First-principles data

Mn3GeAs2 (space group No. 194), (10-11) slab; r2SCAN; surface formation energy: 1.14 J/m²
GdBi6Ge5SbTe14 (space group No. 8), (001) slab; r2SCAN+rVV10; surface formation energy: 0.16 J/m²
B2AsP (space group No. 33), (010) slab; r2SCAN+rVV10; surface formation energy: 1.73 J/m²
Sr3HfO5 (space group No. 127), (100) slab; r2SCAN+rVV10; surface formation energy: 1.01 J/m²
NaLuO2 (space group R-3m), (10-14) surface; r2SCAN+rVV10; surface formation energy: 1.04 J/m²
Ba3AgIO7 (space group No. 63), (100) slab; r2SCAN; surface formation energy: 0.57 J/m²
YHfPd6 (space group No. 166), (0001) slab; r2SCAN; surface formation energy: 1.50 J/m²
PrNiGa (space group No. 62), (101) slab, no spin; r2SCAN; surface formation energy: 0.93 J/m²